ordered Hf0.5Zr0.25Ti0.25O2 [Cmmm, #65] by hybrid DFT (HSE06) → calculated direct band gap 4.332 eV
ZnCaSi [I4_1md, #109] by r2SCAN+D3(BJ)-ATM+SOC → volume per atom 20.8 Å³/atom